DFT results

Ga3Al2PAs4 in R3m
functional: MACE-MPA-0 (machine-learned potential)
enthalpy of formation: -0.42 eV atom⁻¹

IrCu$_2$Al$_3$ in Fmm2
functional: r²SCAN
enthalpy of formation: -0.30 eV atom⁻¹

ThIrCd in P-62m
functional: GGA-PBEsol
enthalpy of formation: -0.57 eV atom⁻¹

δ′-NbN in P6$_3$/mmc
functional: GGA-PBEsol
enthalpy of formation: -1.36 eV atom⁻¹
lab value: NbN (phase not stated): formation enthalpy -56.2 kcal/mol (298 K)

InAl$_3$C$_3$ in P$\bar{6}$m2
functional: PET-MAD-S 1.6 (machine-learned potential)
enthalpy of formation: 0.20 eV atom⁻¹

GeO in Cmc2$_1$
functional: r²SCAN
remark: doubtful: it includes the strain energy of another functional's geometry
enthalpy of formation: -1.03 eV atom⁻¹
lab value: GeO (phase not stated): formation enthalpy -261.9 kJ/mol (298.15 K, brown form)

Co$_3$PtTe$_4$ in P2/m
functional: MACE-MPA-0 (machine-learned potential)
enthalpy of formation: -0.09 eV atom⁻¹

Gd$_2$AlGe$_6$ in C2/m
functional: PBE+U
enthalpy of formation: -0.40 eV atom⁻¹

CoAl$_2$O$_4$ in Fd$\bar{3}$m
functional: PBE+U
enthalpy of formation: -2.87 eV atom⁻¹
lab value: formation enthalpy -1948.9 kJ/mol (298 K)

Sn$_6$S$_3$SeTe$_2$ in C2/m
functional: rev-vdW-DF2
enthalpy of formation: -0.46 eV atom⁻¹

BaAu$_2$ZrSe$_4$ in Imm2
functional: MACE-MPA-0 (machine-learned potential)
enthalpy of formation: -0.79 eV atom⁻¹

H4ScNF4 in I4/mcm
functional: r²SCAN+rVV10
remark: doubtful: it includes the strain energy of another functional's geometry
enthalpy of formation: -2.28 eV atom⁻¹
lab value: H4ScNF4 (phase not stated): formation enthalpy -2163 kJ/mol (298 K)

zinc-blende SiC
functional: revTPSS
enthalpy of formation: -0.37 eV atom⁻¹
lab value: formation enthalpy -65.3 kJ/mol, or -0.338 eV/atom (cubic, beta, 298.15 K)

Zr6Pd6NiSi16 in Fm-3m
functional: GGA-PBE
enthalpy of formation: -0.40 eV atom⁻¹

TaTi3Si2Ge2 in Pmmm
functional: SCAN
remark: doubtful: it includes the strain energy of another functional's geometry
enthalpy of formation: -0.43 eV atom⁻¹

HfMoS$_4$ in P2/m
functional: PBE+D3(BJ)
enthalpy of formation: -1.13 eV atom⁻¹